When the gas-phase dissociative electron attachment e⁻ + WO(OMe)2 → W(OMe)2 + O⁻ is calculated with CCSD(T)//ωB97X-D3(BJ) (remark: not checked against measurements; a ground state's spin is unsure), the thermochemical threshold Eth(0 K) is 6.07 eV.